Simulation summary

Crystal; Symmetry; Case; Method; Remark; Result
indium nitride; F-43m; In-site Ru (Ru_In), site fraction 1/16; r2SCAN+rVV10; doubtful; substitution energy 2.63 eV
Ru2SrGe2; I4/mmm; -; DFT-r2SCAN; -; density of states within about 0.2 eV of the Fermi level 0.397 states/eV per atom
GaAlNP; P-4m2; O substituting for N, 1 in 8; DFT-PBEsol; -; substitution energy -1.94 eV
PtGdP; P-6m2; (11-20) slab, 10.3 Å thick film; DFT-r2SCAN; -; work function 3.96 eV
Pt4Ru; I4/m; neutral interstitial H (H_i), supercell of 30 atoms, under platinum-rich conditions; r2SCAN+SOC; doubtful: it includes the strain energy of another functional's geometry; defect formation energy 0.67 eV
Cr2RhRuP4; Pm; -; MACE-MPA-0 (machine-learned potential); not the ground state; energy of formation -0.55 eV/atom
ordered RuGe0.5Si0.5; Fm-3m; (110) slab, 6.3 Å thick film; DFT-r2SCAN; -; "mean distance to the nearest neighbour 2.500 Å; distance between the film's outermost nuclei 4.624 Å; shortest distance between two atoms 2.469 Å"
NiNb7Zr; Imm2; -; r2SCAN+rVV10; doubtful: it includes the strain energy of another functional's geometry; energy of mixing from Zr8Ni and Nb8Ni in the I4/mmm structure 33.85 meV/atom
YAlC; Cmcm; (110) surface, 9.7 Å film; r2SCAN+SOC; -; density of states within about 0.2 eV of the Fermi level 0.491 states/eV per atom
HgCu2SiSSe3; Cm; -; DFT-PBEsol; -; energy of formation -0.32 eV/atom
TaTi2Ge; P4/mmm; (110) slab, 11.7 Å thick film; DFT-r2SCAN; -; density of states within about 0.2 eV of the Fermi level 0.887 states/eV per atom
BiAlSr2O6; I4/m; (100) slab, 8.3 Å thick film; DFT-PBEsol; -; surface energy 1.17 J/m2
Ti3Sb; Pm-3m; (111) surface, 9.5 Å film; DFT-r2SCAN; -; density of states within about 0.2 eV of the Fermi level 1.153 states/eV per atom
CdCu2GeS3Te; Cm; Cu-site Pb (Pb_Cu), site fraction 1/8; vdW-DF3-opt2; doubtful: it includes the strain energy of another functional's geometry; substitution energy 0.84 eV
AgLiCdSiSe2S2; P1; -; MGGAC; -; mean electron mass 0.27 m_e
Bi2NiAu; P-3m1; (10-10) slab, 15.0 Å thick film; vdW-DF3-opt1; doubtful; density of states within about 0.2 eV of the Fermi level 0.498 states/eV per atom
Al10Co4TiTa; C2/m; -; EAM (force field); -; bulk modulus 111 GPa
YLuCl2F4; I4/mmm; -; PET-MAD-S 1.6 (machine-learned potential); -; "shear modulus (Hill average) 26.79 GPa; Young's modulus (Hill average) 70.62 GPa; highest zone-centre vibration of the computed cell 579.5 cm⁻¹; Poisson's ratio (Hill average) 0.318"
germanium diiodide; R-3m; 2D slab, 1L nanosheet; rVV10; -; ionization energy 6.09 eV
AlTa3C2 MAX phase; -; -; SOGGA11; -; density of states within about 0.4 eV of the Fermi level 0.191 states/eV per atom
TaZrHfS6; -; S-site Br (Br_S) (next to 1 Hf and 2 Zr) in a sheet, site fraction 1/18; DFT-r2SCAN; -; substitution energy 0.00 eV
tavorite FeLiSO4F; P-1; neutral vacant Fe site (Va_Fe) (site 1 of 2), 32-atom simulation cell; DFT-PBEsol; doubtful: the moment doesn't fit the electron count, so bands are partly filled on this k-mesh; "net spin moment of the cell 4.847 μB; largest spin moment on one atom 3.731 μB"
Ge5SiC; Imm2; -; DFT-r2SCAN; -; energy of formation 0.32 eV/atom
Al3Cu2NiHfSc2; Amm2; -; DFT-PBEsol; -; elastic Debye temperature 404.8 K
La2CoAlO6; R-3; (11-20) surface, 5.4 Å film; DFT-r2SCAN; -; largest spin moment on one atom 2.905 μB
perovskite CoYbO3; -; (001) slab, 10.0 Å thick film; MACE-MPA-0+D3(BJ) (machine-learned potential); -; surface energy 1.72 J/m2
Mo2NbTaC2; P3m1; Ta-site Zr (Zr_Ta), site fraction 1/4; DFT-HSE06; -; density of states within about 0.4 eV of the Fermi level 0.290 states/eV per atom
HgTl2SnI4; C2/m; (010) surface, 9.3 Å film; DFT-r2SCAN; -; surface energy 0.14 J/m2
InMg5; C2; -; TM; -; density of states within about 0.4 eV of the Fermi level 0.412 states/eV per atom
NiCoTi2Si2; Pmc21; (010) slab, 6.9 Å thick film; r2SCAN+rVV10; -; work function 3.93 eV
SnCuNi2; Pmmm; -; DFT-HSE06; -; energy of formation -0.11 eV/atom
AlGaCu2Pd2Zr2; P-4m2; -; r2SCAN+D3(BJ); -; density of states within about 0.4 eV of the Fermi level 0.382 states/eV per atom